Calculated properties

the gas-phase dissociation BMe2(StBu) → BMe(StBu) + CH3
functional: PBE0-D3(BJ)//ωB97X-D3(BJ)
remark: not checked against measurements
bond dissociation energy (BDE) at 0 K: 4.04 eV